Computed values

When monoclinic WLuN3 in No. 11 is calculated with PET-OMAD-S (machine-learned potential), the Voigt–Reuss–Hill shear modulus is 36.77 GPa, the aggregate Young's modulus Y (VRH) is 92.49 GPa, the Poisson's ratio νH in the Hill approximation is 0.258, the vL (polycrystal) is 3.468 km s⁻¹, the S-wave velocity of the polycrystalline material is 1.981 km s⁻¹ and the Debye characteristic temperature from elastic data is 270.6 K. We ran PET-MAD-S 1.6 (machine-learned potential) on orthorhombic AlZr4Sc in No. 65 and found that its Voigt–Reuss–Hill shear modulus is 27.91 GPa, its aggregate Young's modulus Y (VRH) is 74.35 GPa, its Poisson's ratio νH in the Hill approximation is 0.332, its vL (polycrystal) is 4.500 km s⁻¹, its S-wave velocity of the polycrystalline material is 2.257 km s⁻¹ and its Debye characteristic temperature from elastic data is 268.7 K. When tetragonal SnBaNa2O4 in No. 121 is calculated with MACE-MPA-0+D3(BJ) (machine-learned potential), the Voigt–Reuss–Hill shear modulus is 23.05 GPa, the aggregate Young's modulus Y (VRH) is 61.40 GPa, the C11 is 133.8 GPa, the C12 is 39.28 GPa, the C13 is 43.51 GPa and the C33 is 62.99 GPa. We ran PET-OMat-S (machine-learned potential) on trigonal Ga2InAs2Sb in No. 156 and found that its Voigt–Reuss–Hill shear modulus is 25.27 GPa, its aggregate Young's modulus Y (VRH) is 64.15 GPa, its C11 is 76.28 GPa, its C12 is 28.48 GPa, its C13 is 27.94 GPa and its C33 is 98.95 GPa.